| Crystal | Symmetry | System | Functional | Remark | Room-temperature resistivity [μΩ-cm] | measured |
|---|---|---|---|---|---|---|
| hexagonal tungsten carbide | P-6m2 | (10-10) in-plane biaxial strain of +0.75% | DFT-PBEsol | - | 11.7 | unstrained WC (P-6m2): resistivity = 19 μΩ cm |
| B2 YMg | Pm-3m | - | DFT-r2SCAN | - | 31.3 | - |
| AlB2-type niobium diboride | - | uniaxial strain ε = -0.5% along [0001] | DFT-PBEsol | - | 8.4 | unstrained NbB2 (P6/mmm): resistivity = 12 μΩ cm (298 K, probably sintered sample) |
| ordered MoAs0.5P0.5 | P-6m2 | - | DFT-r2SCAN | - | 13.5 | - |
| YSn3 | Pm-3m | constrained to the YIn3 lattice | DFT-PBEsol | - | 17.4 | - |
| Hf2TiN3 | P-3m1 | - | DFT-PBEsol | - | 17.5 | - |
| Mo2CAl | P-6m2 | constrained to the Mo2CSi lattice | DFT-PBEsol | - | 27.2 | - |
| MoV2 | Fd-3m | constrained to the TaV2 lattice | DFT-PBEsol | - | 21.9 | - |
| hcp yttrium | P63/mmc | (0001) in-plane biaxial strain of +1% | DFT-r2SCAN | - | 56.2 | unstrained Y (hcp, P63/mmc): resistivity = 57 μΩ cm (293 K) |
| C15 TaV2 | - | - | DFT-r2SCAN | doubtful | 115.6 | - |
| HfMoCP | P3m1 | - | DFT-PBEsol | - | 51.6 | - |
| VMoCSi | P3m1 | - | DFT-r2SCAN | - | 71.0 | - |